Calculated properties

When a defect pair of substitutional Se and substitutional Te in c-Si (charge +1, spin 1/2, about C3v symmetry, nucleus: Te with 3 Si at 2.57 Å, part of the defect, 4.08 Å from the atom with the most spin) is calculated with r²SCAN on HSE06 geometries (remark: probably depends on the cell's size; sensitive to the k-mesh), the net spin within the atom's Voronoi cell is 0.010 electrons.